First-principles data

According to DFT-HSE06, AlInGaBAs4 [Pm] has a formation energy of -0.23 eV/atom. At the DFT-HSE06 level, PbSiC3 [R-3m] (remark: doubtful: it includes the strain energy of another functional's geometry) shows a formation energy of 1.11 eV/atom. At the mBEEF level, SrPbCu2O2S2 [P3m1] (remark: doubtful: it includes the strain energy of another functional's geometry) shows a formation energy of -1.06 eV/atom. According to DFT-HSE06, Zn5NiV4O16 [C2/m] has a formation energy of -2.02 eV/atom. According to r2SCAN+rVV10, TiW2 [Fd-3m] has a formation energy of 0.06 eV/atom. At the DFT-r2SCAN level, TiRu6P4 [P-6m2] shows a formation energy of -0.67 eV/atom. According to DFT-r2SCAN, LaScSe2 [R-3m] has a formation energy of -2.02 eV/atom. According to PET-MAD-S 1.6 (machine-learned potential), Ta2W3Nb2 [R-3m] has a formation energy of -0.05 eV/atom. At the BLYP level, SrCaIn4O8 [F-43m] (remark: doubtful: it includes the strain energy of another functional's geometry) shows a formation energy of -2.03 eV/atom. At the DFT-HSE06 level, Mg2AuAg [P4/mmm] (remark: doubtful: it includes the strain energy of another functional's geometry) shows a formation energy of -0.42 eV/atom. According to rSCAN, B4NPAs2 [Pm] (remark: doubtful: it includes the strain energy of another functional's geometry) has a formation energy of -0.11 eV/atom. According to r2SCAN+SOC, Cs2PbSb2 [Ibam] (remark: doubtful: it includes the strain energy of another functional's geometry) has a formation energy of -0.44 eV/atom. According to DFT (LDA), MnHfBr6 [R-3] (remark: doubtful: it includes the strain energy of another functional's geometry) has a formation energy of -1.32 eV/atom. At the DFT-r2SCAN level, ScAgF4 [P4/mmm] shows a formation energy of -3.17 eV/atom. According to MS0, In2AlNP2 [P3m1] has a formation energy of -0.30 eV/atom. At the DFT-r2SCAN level, Rb3PTe4 [I-43m] shows a formation energy of -0.75 eV/atom. According to DFT (LDA), PtSnS2Te2 [P3m1] (remark: doubtful: it relaxed to a cell whose proportions differ from the given one's by over 8%) has a formation energy of -0.40 eV/atom. At the SCAN+rVV10 level, ZrNbAlC [P-6m2] (remark: doubtful: it includes the strain energy of another functional's geometry) shows a formation energy of -0.69 eV/atom. According to DFT-PBEsol, Ba2Cd2Au4ZnHg [C222] has a formation energy of -0.48 eV/atom. At the optB88-vdW level, Ti6AlSn [P4/mmm] shows a formation energy of -0.27 eV/atom. According to RPA@r2SCAN, InHBrI [R3m] (remark: doubtful: it includes the strain energy of another functional's geometry) has a formation energy of -0.12 eV/atom. At the AM05 level, Mg2CdO3 [Cmcm] (remark: doubtful: it includes the strain energy of another functional's geometry) shows a formation energy of -2.11 eV/atom. According to DFT (LDA), NbWTiC3 [Amm2] (remark: doubtful: it includes the strain energy of another functional's geometry) has a formation energy of -0.16 eV/atom. According to DFT-HSE06, CaC2N2S2 [C2/c] has a formation energy of -0.43 eV/atom.